formation of the MoSCl2⁺/Cl⁻ ion pair in electron collisions with free MoSCl3 molecules | CCSD(T)//ωB97X-D3(BJ) (remark: not checked against measurements; some of this molecule's thresholds have a large triples correction) | thermochemical threshold energy at 0 K: 8.52 eV